DFT results

With optB88-vdW//rev-vdW-DF2, we obtain for CCCHCHCC* → CCHCHCC* + C* on Mo(110) (remark: not checked against measurements) a reaction energy for separately adsorbed reactants and products of -0.08 eV.
Calculations on *CHCNCH → *CHCNC + *H on the Al/Ir-terminated IrAl(110) facet with rev-vdW-DF2 (remark: not checked against measurements) yield a reaction energy for separately adsorbed reactants and products of 0.09 eV.
With rev-vdW-DF2, we obtain for the reaction NH3* → NH2* + H* on Ru(0001) precovered with 1.3 chd per nm² (1.59 nm² cell, chd: 1,3-cyclohexadiene) (remark: not checked against measurements; the search may have missed a lower arrangement of the layer) a reaction energy for separately adsorbed reactants and products of -0.22 eV.
With optB88-vdW//rev-vdW-DF2, we obtain for the H-elimination step cyclo[CH₂CH₂CH₂CH₂CH₂CH₂CHCH]* → cyclo[CH₂CH₂CH₂CHCH₂CH₂CHCH]* + H* on an Rh(111) slab (remark: not checked against measurements) a reaction energy for separately adsorbed reactants and products of 0.36 eV.
Calculations on the reaction O-H* + HfCp(NMe2)3 → O-Hf(C5H5)(NMe2)2* + HNMe2 (HfCp(NMe2)3 = (cyclopentadienyl)tris(dimethylamido)hafnium) at a full inhibitor layer of trimethoxy(phenyl)silane (bound by SiPh(OMe)3 + H* → SiC8H11O2* + CH4O; 2.1 per nm²) on amorphous SiO₂ with 4.1 OH/nm² (1.45 nm² periodic slab model) with HSE06-D3(BJ)//r²SCAN+rVV10 (remark: not checked against measurements; one patch of a glass that a learned potential made; the slab has a lower form) yield a ΔEr for forming the adsorbed products from the non-interacting reactants of 0.30 eV and a reaction energy between isolated reactants and isolated products of -0.06 eV.